DFT results

At the DFT (PBE) level, a (010) slab of ordered NiGe0.5Si0.5 (Pmn2_1) (16.0 Å film) shows a density of electronic states g(E) within roughly 0.2 eV on either side of the Fermi level of 0.446 states/eV per atom.

At the DFT (PBEsol) level, TaNb2C3 (P-3m1) shows a density of electronic states g(E) within roughly 0.2 eV on either side of the Fermi level of 0.318 states/eV per atom.

At the r2SCAN meta-GGA level, a (111) slab of NiAg3 (Pm-3m) (4.5 Å film) (remark: doubtful) shows a density of electronic states g(E) within roughly 0.2 eV on either side of the Fermi level of 0.602 states/eV per atom.

At the r2SCAN meta-GGA level, a (10-10) slab of 211 MAX phase V2AlC (7.6 Å film) shows a density of electronic states g(E) within roughly 0.2 eV on either side of the Fermi level of 0.840 states/eV per atom.

At the vdW-DF level, the (10-10) surface of CoNi2Si6 (P-3m1) (6.6 Å film) shows a density of electronic states g(E) within roughly 0.2 eV on either side of the Fermi level of 0.524 states/eV per atom.

At the DFT-LDA level, a (11-20) slab of hexagonal VB2 (6.0 Å film) shows a density of electronic states g(E) within roughly 0.2 eV on either side of the Fermi level of 0.354 states/eV per atom.

According to r2SCAN meta-GGA, a (001) slab of W2MoSi6 (Immm) (19.4 Å film) has a density of electronic states g(E) within roughly 0.2 eV on either side of the Fermi level of 0.319 states/eV per atom.

According to PW91, a (010) slab of VPtNi (Imm2) (5.5 Å film) has a density of electronic states g(E) within roughly 0.2 eV on either side of the Fermi level of 1.699 states/eV per atom.